- B4Mn3Mo3 (space group Amm2): r2SCAN states at the Fermi level 0.31 per eV per atom
- InPdRhTi (space group I-4m2): r2SCAN states at the Fermi level 0.25 per eV per atom
- Co2Fe (space group Cmcm): r2SCAN states at the Fermi level 0.69 per eV per atom
- Ge3Hf2N3Ti4 (space group C2/c): r2SCAN states at the Fermi level 0.48 per eV per atom
- Mo2W (space group Cmmm): r2SCAN states at the Fermi level 0.49 per eV per atom
- Ba3RhAu2 (space group Pnma): r2SCAN states at the Fermi level 0.55 per eV per atom
- La4SrTe5 (space group C2/m): r2SCAN+rVV10 states at the Fermi level 0.55 per eV per atom
- CoSc5Zn4 (space group P4/mmm): r2SCAN states at the Fermi level 0.64 per eV per atom
- Ho4RhIn (space group F-43m): r2SCAN states at the Fermi level 0.46 per eV per atom
- triiron aluminide (space group P2/m): r2SCAN states at the Fermi level 0.44 per eV per atom
- Ag3Au4 (space group I4/mmm): r2SCAN states at the Fermi level 0.25 per eV per atom
- ErNiGe (space group Pnma): r2SCAN states at the Fermi level 0.51 per eV per atom
- Fe4Pd15Zn (space group P4/mmm): r2SCAN states at the Fermi level 0.61 per eV per atom
- niobium triselenide (space group P21/m): r2SCAN+rVV10 states at the Fermi level 0.29 per eV per atom
- Cu3PO4 (space group P-43m): r2SCAN states at the Fermi level 0.11 per eV per atom
- Sc3CoSi3 (space group C2/m): r2SCAN states at the Fermi level 0.44 per eV per atom